Simulation summary

DFT-r2SCAN gives ordered GaP0.75As0.25 (space group P3m1, trigonal) a lowest q = 0 optical phonon frequency ν_opt (minus sign if imaginary) of 59.27 cm-1.
DFT-PBEsol gives Ge3Mn4SnSr4 (space group I4mm, tetragonal) (remark: not the ground state) a B0 of 38 GPa.
HISS gives Ba2CuP2Zn (space group P-6m2, hexagonal) an electronic density of states near the Fermi level (within about 0.2 eV) of 0.288 states/eV per atom, a spin polarization ratio near the Fermi energy of 11.74 % and a largest on-site spin moment of 0.098 Bohr magnetons.
DFT (LDA) predicts that HfS3Se5Zr3 (space group P3m1, trigonal) (remark: doubtful: the gap is so narrow that the bands may be inverted) has a harmonic average of the effective mass of holes over crystal directions of 0.254 m_0.
DFT-PBEsol predicts that CaLiN (space group P4_2/mmc, tetragonal) has a B0 of 69 GPa.
optB88-vdW gives NbTaW4 (space group Cmmm) an electronic density of states near the Fermi level (within about 0.2 eV) of 0.398 states/eV per atom.
MACE-MPA-0 (machine-learned potential) predicts that As2CdO7Zn (space group Cc, monoclinic) (remark: doubtful: the cell and its end members may not have kept one structure) has a mixing energy relative to Zn2As2O7 and Cd2As2O7 in the C2/c structure of 11.31 meV/atom.
r²SCAN+SOC predicts that Mn2FePd (space group Pmm2) (at 4 GPa) has a calculated band gap Eg of 0.00 eV.
SevenNet-0 (machine-learned potential) gives Cl5FNa2Sn (space group Cm, monoclinic) a V/N of 25.0 Å^3/atom.
DFT-PBEsol predicts that KLi2S3SbSe (space group Cm, monoclinic) has a V/N of 24.1 Å^3/atom.
r²SCAN+D3(BJ)-ATM predicts that Al2WO6 (space group P-31m) has a CBM effective mass of 1.72 m_0.
DFT-PBEsol gives Al2Co2Ti (space group I4/mmm, tetragonal) (under an applied pressure of 2 GPa) a V/N of 12.8 Å^3/atom.